antifluorite Li2Se, (111)-oriented surface, 17.2 Å thick layer; PBEsol; E_vac − E_VBM 4.52 eV
SnHfS4 in No. 12, two-dimensional (2D) nanosheet, 2L; r²SCAN (remark: doubtful: the k-points may have missed a band edge, or a crossing of bands); EA 6.27 eV
HgZnS2 in P3m1, (11-20) surface, 8.0 Å film; PBE; E_surf 0.16 J/m2
rock-salt HfN in Fm-3m, neutral C interstitial, 32-atom cell; LDA; density of states within about 0.4 eV of the Fermi energy 0.262 states/eV per atom
InGa2Sb2Bi in No. 156, (11-20)-oriented surface, 8.9 Å thick layer; PBE (remark: doubtful: it includes the strain energy of another functional's geometry); E_surf 0.35 J/m2
Al4P3As in Amm2, Hg substituting for Al (next to 1 As and 3 P), 1 in 16; LDA (remark: doubtful); M_tot per cell 0.003 Bohr magnetons; maximum site-projected spin moment 0.000 Bohr magnetons
Ag3Li3Ga2 in P-6m2, neutral Ga vacancy (site 1 of 2), 24-atom cell, from the pure elements; SevenNet-0 (machine-learned potential); formation energy 0.76 eV
Pb2SSe in R-3m, (11-20) surface, 8.5 Å film; PW91; EA 3.48 eV
InAlO3 in No. 161; PW91; conduction-band effective mass 0.27 m_e
ordered NbAs0.5P0.5 in No. 44, (100)-oriented surface, 10.0 Å thick layer; PET-OMAD-S (machine-learned potential); E_surf 2.49 J/m2
TiZrN in No. 65, neutral point defect Va_{Ti}, 24-site supercell; PBEsol; density of states within about 0.4 eV of the Fermi energy 0.635 states/eV per atom
Sn4MgGeO6, two-dimensional (2D) nanosheet; HSE06 (remark: doubtful); E_vac − E_VBM 5.91 eV